Computed values

Within SOGGA, a (100) thin film of Ta₂Al₃ (slab thickness of about 9 Å) is found to have a work function Φ of 4.2 eV. The (100) surface of Pt4Si [P4/nmm] (7.9 Å film) was studied in r2SCAN, where its work function Φ equals 5.3 eV. an Ag₈In₃(110) slab [C2/m] (3.7 Å thick layer) was studied in HSE06, where its work function Φ equals 4.1 eV. Within HSE12s, the (010) surface of Nb3Pd [Cmmm] (4.4 Å film) is found to have a work function Φ of 4.3 eV. an Y₂SbTe(110) slab [P4/mmm] (12.2 Å thick layer) was studied in PBEsol, where its work function Φ equals 3.4 eV. a Co₂NiCu₂(101̄1) slab [R3̄m] (6.4 Å thick layer) was studied in r2SCAN, where its work function Φ equals 4.5 eV. Within PBEsol, a Co₂PdAl₃(110) slab [P4/mmm] (4.0 Å thick layer) is found to have a work function Φ of 4.8 eV. a Ca₂LaZn₂Ga₂(112̄0) slab [R3̄m] (8.8 Å thick layer) was studied in HSE06, where its work function Φ equals 3.4 eV.